HSE06 hybrid DFT predicts that a neutral O vacancy in IrCoPbO6 (P312) (27-atom cell) has a density of states within about 0.4 eV of the Fermi level of 0.083 states/eV per atom, a spin polarisation near the Fermi level of 23.13 % and a largest spin moment on one atom of 1.145 μB. MS1 gives Hf2TaS4Te2 (P3m1) a density of states within about 0.4 eV of the Fermi level of 0.345 states/eV per atom. r2SCAN+rVV10 gives mercury at the indium position (HgIn) in cubic In<sub>2</sub>Ge<sub>2</sub>O<sub>7</sub> (1-in-8 replacement) a net spin moment of the cell of 1 μB and a largest spin moment on one atom of 0.122 μB. HSE06 hybrid DFT gives a tetragonal ordered Hg<sub>0.5</sub>Zn<sub>0.5</sub>Se(110) slab (I-42d, tetragonal) (10.4 Å thin film) a mean distance to the nearest neighbour of 2.481 Å, a distance between the film's outermost nuclei of 8.961 Å and a shortest distance between two atoms of 2.396 Å.